Calculated properties

When thermal ALD of HfN on Hf/N-terminated HfN(100) from Hf(N(CH3)2)4, then H2, then NH3 (doses: 10 Pa for 2 s then 100 Pa for 10 s then 100 Pa for 10 s, with 5 s purges) is calculated with a mean-field microkinetic model on rev-vdW-DF2 (worse than guessing on published processes) (remark: this model missed its lab check; the model lacks some of a nitride's states, so a lack of growth may be false; growth from the precursor alone may be false; the model has no sink for the precursor's carbon, so any that stays limits growth; no growth of HfN, with solid C favoured; that may be false, as this functional puts deposition too far uphill), the net growth per cycle (GPC) of Hf at 200 °C is 0.079 atoms/nm² and the net growth per cycle (GPC) of N at 200 °C is 0.10 atoms/nm².

When thermal ALD of HfSi on Si-terminated HfSi(210) (axes b < c < a) from HfCp2Cl2, then Si3H8 (doses: 10 Pa for 2 s then 100 Pa for 10 s, with 5 s purges) is calculated with a mean-field microkinetic model on r²SCAN+rVV10//rev-vdW-DF2 (worse than guessing on published processes) (remark: this model missed its lab check; the model has no sink for the precursor's carbon, so any that stays limits growth; no growth of HfSi, with solid SiC favoured; that may be false, as this functional puts deposition too far uphill), the net growth per cycle (GPC) of Hf at 100 °C is 0.00 atoms/nm², the net growth per cycle (GPC) of Si at 100 °C is 0.00 atoms/nm², the net growth per cycle (GPC) of Hf at 200 °C is 0.00 atoms/nm², the net growth per cycle (GPC) of Si at 200 °C is 0.00 atoms/nm², the net growth per cycle (GPC) of Hf at 300 °C is 0.00 atoms/nm² and the net growth per cycle (GPC) of Si at 300 °C is 0.00 atoms/nm².